DFT results

aqueous conversion of [Co(C4H5NO4)(H2O)3] (octahedral, quartet, ligand bound by 1 amine N and 2 carboxyl O) to [Co(C4H5NO4)(H2O)4] (octahedral, quartet, ligand bound by 1 amine N and 1 carboxyl O), balanced by liquid water; ligand, in any protonation state: L-aspartate
functional: r2SCAN-D4/SMD//B3LYP-D4 with no outer waters
remark: not checked against measurements
standard free energy change ΔG° at 25 °C: 18.3 kJ/mol

polar-oriented Al₀.₂₅Ga₀.₇₅N with Si₃N₄ overlayers, Si atom (bonded to 1 H at 1.42 Å and 3 N at 1.75 to 1.78 Å; bonded to the added H; 5.7 Å into the amorphous Si3N4 from the interface at the metal face (0001) of Al0.25Ga0.75N) at interstitial H (charge -1; 5.4 Å into the amorphous Si3N4 from the interface at the N face (000-1) of Al0.25Ga0.75N) in a stack
functional: r2SCAN ΔSCF on HSE06 geometries
remark: atoms' shifts narrowly missed their lab check; one small model of the interface; includes a wider rearrangement of the stack; the frozen core made Si's shifts 12% too large in test molecules
Si 2p binding energy shift relative to the average inside the defect-free amorphous Si₃N₄: -1.07 eV